Formula & Symmetry & System & Method & Remark & Conduction-band effective mass [m₀] \\
\hline
AgGa2S3Br & Cm & - & DFT-PBEsol & - & 0.22 \\
Li2TaNbFe2Sn2 & Pmn21 & 2 + 2 superlattice & HLE16 & doubtful & 0.41 \\
KNaTe & P4/nmm, #129 & - & DFT-r2SCAN & - & 0.25 \\
RbCuC2 & P42/mmc & - & DFT-HSE06 & - & 0.48 \\